hybrid DFT (HSE06) predicts that chlorine on the oxygen site (Cl<sub>O</sub>) (site 3 of 4) in MgZnO<sub>2</sub> (magnesium zinc oxide) [Cmmm, #65] (1/12 substitution) has a ΔE<sub>sub</sub> of 5.53 eV. PET-OMat-S (machine-learned potential) gives the (010) surface of MgCu2O3 [Pmmn] (14.0 Å film) a surface energy σ of 1.28 J m⁻². DFT (PBEsol) gives a sheet of TaW2S4Se2 a cell length a of 3.251 Å, a cell parameter along the b axis of 16.89 Å and a distance between the outermost atomic planes of 3.278 Å. BEEF-vdW predicts that a thin (11-20)-oriented layer of PtFeO<sub>2</sub> (platinum iron oxide) (roughly 8 angstroms thick, using the ordered phase's crystallographic axes, outermost iron atoms replaced by chromium) has a density of states within about 0.2 eV of the Fermi energy of 0.714 states/eV per atom, a degree of spin polarisation around E<sub>F</sub> of -37.17 % and a maximum local spin moment of 2.613 μB. DFT (PBEsol) predicts that UNiPt<sub>4</sub> intermetallic [F-43m, #216] has a ρ of 18.07 g/cm³, an average nearest-neighbour interatomic distance of 2.738 Å, a cell length a of 7.343 Å, an average distance d<sub>avg</sub> from Pt to the 6 nearest atoms of 2.596 Å and an average distance d<sub>avg</sub> from Ni to the 6 nearest atoms of 3.043 Å. DFT (PBEsol) predicts that a neutral missing tin atom (v<sub>Sn</sub>) in Ti<sub>5</sub>In<sub>2</sub>Sn intermetallic [I4/mmm, #139] (40-atom supercell, referenced to the pure elements) has a formation energy E<sub>f</sub> of 4.47 eV. r2SCAN+D3(BJ) gives a two-dimensional structure of ZrTe<sub>2</sub> (zirconium telluride) [R-3m, #166] (2-layer) a cleavage energy E<sub>cl</sub> of 0.34 J m⁻². DFT (PBEsol) gives Ti<sub>6</sub>W<sub>3</sub>Co<sub>2</sub>Ni intermetallic [Cmmm, #65] a density of states within about 0.4 eV of the Fermi energy of 0.890 states/eV per atom, a shear modulus (VRH average) of 65.47 GPa, a Young's modulus (Voigt–Reuss–Hill average) of 176.5 GPa, a highest Γ-point phonon frequency of the simulation cell of 312.1 cm^-1, an enthalpy of mixing ΔH<sub>mix</sub> from the P4/mmm end members Ti<sub>2</sub>WCo and Ti<sub>2</sub>WNi of 0.065 meV/atom and a ν<sub>VRH</sub> of 0.348. DFT (PBEsol) predicts that In substituting for Al in HfTi2Al4 [I4/mmm] (1 in 16) has a ΔE<sub>sub</sub> of 0.54 eV. DFT (LDA) gives Cd4HgSeTe4 [P1] a directionally averaged hole effective mass (harmonic mean) of 0.090 m_e. Stillinger-Weber (force field) predicts that Cd<sub>2</sub>HgSeTe<sub>2</sub> [Cm, #8] has a V/N of 31.7 Å^3/atom. HSE06+D3(BJ) predicts that titanium on the zirconium site (Ti<sub>Zr</sub>) in Br<sub>2</sub>I<sub>2</sub>Zr [P-1, #2] (1/6 substitution) has a computed widest DOS gap near the Fermi level E<sub>F</sub> of 2.238 eV and a computed energy gap between occupied and unoccupied states of 2.238 eV. DFT (PBEsol) predicts that nitrogen on the oxygen site (N<sub>O</sub>) in CdPbO<sub>3</sub> (cadmium lead oxide) [R-3, #148] (1/18 substitution) has a computed energy gap between occupied and unoccupied states of 0.000 eV. DFT (LDA) gives a neutral Cr-on-Sn antisite in ZnCr2SnO6 [R3] (40-atom cell, from the pure elements) (remark: doubtful: it includes the strain energy of another functional's geometry) a formation energy E<sub>f</sub> of -0.10 eV. DFT (r2SCAN) gives a (11-20) slab of CaPtP (calcium platinum phosphide) [P-6m2, #187] (t<sub>film</sub> = 22.1 Å) a density of states within about 0.2 eV of the Fermi energy of 0.456 states/eV per atom. DFT (PBEsol) gives a (1 0 1) slab of Rh<sub>5</sub>AgIn<sub>4</sub> intermetallic [P4/mmm, #123] (t<sub>film</sub> = 12.5 Å) a density of states within about 0.2 eV of the Fermi energy of 0.578 states/eV per atom. hybrid DFT (HSE06) predicts that a (0 0 1) slab of CuWO<sub>4</sub> (copper tungsten oxide) [P2<sub>1</sub>/c, #14] (t<sub>film</sub> = 5.3 Å) (remark: not the ground state) has an EA of 5.25 eV. PBEsol+DMFT predicts that a neutral missing nitrogen atom (Va<sub>N</sub>) (next to 6 Hf) in Hf<sub>2</sub>VN<sub>3</sub> (hafnium vanadium nitride) [P-3m1, #164] (24-atom host supercell) has a highest long-lived on-site d-electron moment in the paramagnetic (PM) phase of 1.975 μB and a largest instantaneous d-shell moment m<sub>inst</sub> of 2.432 μB. DFT (r2SCAN) gives a neutral N vacancy in Zr4N [Pm-3m] (40-atom cell) an average outward displacement of the defect's nearest neighbors of 0.054 Å and a maximum host-atom displacement of 0.054 Å. MACE-MPA-0 (machine-learned potential) predicts that Zr4TiAl3 [Fmmm] has a θ<sub>D</sub>^el of 379.7 K. DFT (r2SCAN) gives a neutral Pt-on-Si antisite (5-fold site) in Ca2Pt4GaSi3 [P-4m2] (40-atom cell) a density of states within about 0.4 eV of the Fermi energy of 0.458 states/eV per atom. hybrid DFT (HSE06) gives the (010) surface of Ag2AuGaF6 [C2/m] (12.8 Å film) an average nearest-neighbour interatomic distance of 1.991 Å, a slab thickness d between the centres of the outermost atoms of 11.48 Å and a shortest interatomic contact of 1.865 Å. hybrid DFT (HSE06) gives a neutral scandium-on-indium antisite (Sc<sub>In</sub>) (site 2 of 2) in YScIn<sub>2</sub>N<sub>4</sub> (yttrium scandium indium nitride) [C2/m, #12] (32-atom host supercell) a computed widest DOS gap near the Fermi level E<sub>F</sub> of 2.196 eV and a computed energy gap between occupied and unoccupied states of 2.196 eV. r2SCAN+rVV10 predicts that a neutral S-on-Se antisite (site 5 of 5) in Hf5S3Se5Te2 [P3m1] (45-atom cell) has a density of states within about 0.4 eV of the Fermi energy of 0.203 states/eV per atom.